First-principles data

At the r²SCAN+SOC level, WGa2 [R-3m] shows an electronic density of states near the Fermi level (within about 0.2 eV) of 0.625 states/eV per atom.